Ba2P2Se6 [P21/c] | r2SCAN | calculated density 4.54 g cm⁻³ | E_hull (compound itself excluded from the hull) -71 meV atom⁻¹ | cohesion energy 3.81 eV per atom
YAlO3 [Pnma], temperature: 300, grain: 20 | r2SCAN | r2SCAN-BTE phonon thermal conductivity at room temperature, maximised over all directions 12.39 W m-1 K-1 | κ_L (avg., isotopically pure, 300 K, r2SCAN-BTE) 11.41 W m-1 K-1 | fractional four-phonon contribution to the inverse lifetime of heat-carrying phonons at room temperature from Boltzmann transport theory at the r2SCAN level 3 % | Λ_50 at room temperature (phonon BTE, r2SCAN) 86.5 nm
K2NbO6Ta [R3m] | at 0 K, r²SCAN | largest clamped electro-optic coefficient 58.23 pm/V | constant-strain EO figure of merit n³r in the most favorable direction 628.3 pm/V | largest clamped electro-optic figure of merit n³r/ε with ε along the field 11.53 pm/V
Ac2CdH2 [I4/mmm], wavelength: 633, thickness: 10 | r2SCAN | chroma C* 3 | solar absorptance α_s (flat surface) 50 % | luminous transmittance T_lum at a film thickness of 10 nm 27 % | hyperbolic window width ΔE 0.00 eV
MnOSbSm [P4/nmm] | r2SCAN | electron density-of-states effective mass 4.26 m0 | minimum directional electron effective mass 2.31 m0 | heaviest principal electron mass 2.90 m0 | energy separation to the next conduction band at the CBM 0.00 eV | hole density-of-states effective mass 2.98 m0 | effective hole mass m_h* along the direction of smallest mass 0.35 m0
HLi2Pd2 [P4/mmm] | r2SCAN | E_form -0.4 eV per atom
Cl2HZr2 [C2/m] | optB86b-vdW | net magnetization 0.0 μ_B/atom
LiW2O6 [Immm] | PBEsol, quasi-harmonic to first order | average linear thermal expansion coefficient from 300 to 1000 K calculated with PBEsol 14.9 ×10⁻⁶ K⁻¹ | PBEsol coefficient of linear thermal expansion (CLTE) at room temperature, averaged over the three axes 13.1 ×10⁻⁶ K⁻¹ | Grüneisen γ (PBEsol, 300 K) 1.58 | PBEsol thermal pressure coefficient at room temperature 4.34 MPa/K
Cs3As2Cl9 [P-3m1] | r²SCAN+rVV10 | net magnetization 0.0 μ_B/atom
Cu4KTe5 [Immm] | r2SCAN | E_form -0.3 eV per atom
BaCuS2 [P4/nmm] | r²SCAN+rVV10 | calculated density 4.93 g cm⁻³ | E_hull (compound itself excluded from the hull) -20 meV atom⁻¹ | cohesion energy 4.52 eV per atom | density of states at the Fermi level 0.41 per eV per atom
BiGaNa4O6 [C2] | HSE06 | net magnetization 0.0 μ_B/atom
cadmium pyroborate [P-1] | HSE06 | computed VBM–CBM gap 4.4 eV
Cu2HfS5Sr2 [C2/m] | r2SCAN | static dielectric constant κ 23
NaAgTiF6 [P312] | HSE06 | computed VBM–CBM gap 4.3 eV
BaCdSb2 [Imm2] | HSE06+D3 | E_form -0.8 eV per atom